First-principles data

amorphous InGaZnO4 of low density (4.75 g/cm³), O atom (bonded to 1 In, 1 Ga and 1 Zn; 2.98 Å from the defect) at an O vacancy (charge 0; the missing O was bonded to 2 In and 1 Ga; nearest metals In at 1.5 Å, Ga at 1.9 Å, Zn at 3.0 Å, In at 3.1 Å and Ga at 3.4 Å)
functional: r²SCAN
remark: not checked against measurements; a learned potential made the glass; includes a lasting rearrangement of the glass; with the core hole its sign may differ
initial-state O 1s binding-energy shift (relative to its element's mean in the defect-free film): 0.26 eV
initial-state O 1s binding-energy shift (relative to the same atom without the defect): -0.26 eV